r²SCAN predicts that the In₂NbV₅(2 1 0) surface (P-4m2) has a specific surface energy of 1.94 J/m^2. r²SCAN predicts that the GeMn₈Nb₄Sn₃(3 1 0) surface (Pm-3m) has a specific surface energy of 1.54 J/m^2. r²SCAN gives the CMn₂V(2 0 1) surface (Pnma) a specific surface energy of 2.77 J/m^2. r²SCAN gives the LuNi₇O₁₂(2 1 1) surface (Im-3) a specific surface energy of 1.54 J/m^2. r²SCAN predicts that the BaNaO₆ReTa(3 1 1) surface (F-43m) has a specific surface energy of 1.46 J/m^2. r²SCAN predicts that the AgCs₃I₂(1 3 1) surface (Cmcm) has a specific surface energy of 0.12 J/m^2. r²SCAN gives the (010) surface of NbW2CoB3 (Cmcm) a specific surface energy of 3.52 J/m^2. r2SCAN+rVV10 predicts that the (102) surface of γ-SeO2 (Pmc21) (remark: perhaps lowered by a distortion) has a specific surface energy of 0.73 J/m^2. r2SCAN+rVV10 gives the AsF₅(3 2 1) surface (I4/m) (remark: perhaps lowered by a distortion) a specific surface energy of 0.28 J/m^2. r2SCAN+rVV10 predicts that the BaMgP₂(1 1 1) surface (Pnma) has a specific surface energy of 0.80 J/m^2. r²SCAN predicts that the Ga₂Ge₂Te(2 1 5) surface (I4₁/amd) has a specific surface energy of 0.72 J/m^2. r²SCAN predicts that the (02-21) surface of Cr6Co3NiSi2C2 (R-3m) has a specific surface energy of 2.75 J/m^2. r²SCAN predicts that the Li₅SbSe(1 1 0) surface (I4₁md) has a specific surface energy of 0.48 J/m^2. r²SCAN predicts that the arsenopyrite-type AsFeTe(1 0 0) surface has a specific surface energy of 0.29 J/m^2. r²SCAN predicts that the LaNiSb(1 0 0) surface (F-43m) (spin-paired calculation) has a specific surface energy of 0.85 J/m^2. r²SCAN gives the BNiV(0 0 1) surface (Pnma) (spin-paired calculation) a specific surface energy of 3.62 J/m^2. r²SCAN gives the Mn₃Nb₁₂Sn(1 1 1) surface (Fm-3) a specific surface energy of 2.25 J/m^2. r2SCAN+U gives the FeMnO₆SrY(11-20) surface (R3) a specific surface energy of 1.26 J/m^2. r²SCAN predicts that the AlMn₄SiTi₂(1 0 0) surface (P4/mmm) has a specific surface energy of 1.79 J/m^2. r2SCAN+rVV10 predicts that the HfNaO₆RbTe(3 1 1) surface (F-43m) has a specific surface energy of 1.44 J/m^2. r²SCAN gives the AsB₂P(1 1 6) surface (I-42d) (remark: may be polar) a specific surface energy of 1.84 J/m^2. r²SCAN gives the Fe₂O₆U(11-20) surface (P-31m) a specific surface energy of 0.92 J/m^2. r²SCAN gives the AgNaO₂Sb₂Th₂(1 1 2) surface (P-4m2) a specific surface energy of 0.65 J/m^2. r²SCAN gives the MgMn₂O₂P₂Sr₂(1 0 6) surface (I4/mmm) (remark: may be polar) a specific surface energy of 1.27 J/m^2. r²SCAN predicts that the AuBiCaCeO₆(0 1 0) surface (Pm) has a specific surface energy of 1.07 J/m^2. r²SCAN predicts that the B₄Be₄H₂₁Li(1 0 0) surface (P4/nmm) has a specific surface energy of 0.11 J/m^2. r2SCAN+rVV10 gives the PbSe₂Sr₂Te(1 1 2) surface (I4/mmm) a specific surface energy of 0.53 J/m^2. r2SCAN+U+rVV10 predicts that the (11-20) surface plane of chlormanganokalite (Cl₆K₄Mn) has a specific surface energy of 0.26 J/m^2. r²SCAN predicts that the FeNaO₂(1 1 1) surface (P2₁3) (remark: perhaps lowered by a distortion) has a specific surface energy of 0.75 J/m^2. r²SCAN gives the Fe₈NbSn₄Ti₃(2 1 0) surface (Pm-3m) a specific surface energy of 1.78 J/m^2. r²SCAN predicts that the Au₆LiSn₉(10-11) surface (P3m1) has a specific surface energy of 0.55 J/m^2. r²SCAN predicts that the Al₃Fe₄Mn(1 0 0) surface (I4/mmm) has a specific surface energy of 2.10 J/m^2.